Calculated properties

formula	system	method	remark	effective formation energy (stoichiometric bulk reference, 300 °C) [eV]
Mo adatom on Al$_8$Mo$_3$(201) (C2/m, Al termination)	ideal cut, cell with β = 101°	DFT (PBEsol)	not checked against measurements; its lowest form is Mo on Al's site plus Al adatom; may not be converged with the cell's size; uses lower magnetic states in which it wasn't relaxed; another, rearranged cut of this plane is lower; this ideal face wouldn't be stable in equilibrium	0.66
the Si vacancy on Ru/Si-terminated Pnma Ru2Si(100)	ideal cut, lowest-energy termination	RPBE	not checked against measurements; its lowest form is Ru vacancy plus Ru on Si's site; a lower form of the defect may exist; may depend on the cell's size; uses lower magnetic states in which it wasn't relaxed; this ideal face wouldn't be stable in equilibrium	1.24